Calculated properties

We ran HSE06 on r²SCAN geometries on an O atom (bonded to 1 In, 1 Ga and 1 Zn; to 2 In, 1 Ga and 1 Zn without the defect; 3.03 Å from the defect) at interstitial H (charge +1; as a hydroxyl; nearest metals Ga at 2.5 Å, Ga at 2.5 Å, Zn at 2.6 Å, In at 2.9 Å and In at 3.2 Å) in InGaZnO$_{4}$ in a low-density amorphous state at 4.75 g/cm³ (remark: such values missed their lab check; a learned potential made the glass; the structure isn't a minimum in HSE06) and found that its quadrupole coupling C_Q of ¹⁷O is 4.06 MHz.